First-principles data

[r²SCAN] LiFeAs in P4/nmm, on the lattice of LiFeP: mean density of states in a window of roughly ±0.2 eV centred on E_F = 0.433 states/eV per atom, spin polarisation of the electronic states near the Fermi level = 2.53 %, maximum local spin moment = 2.488 μB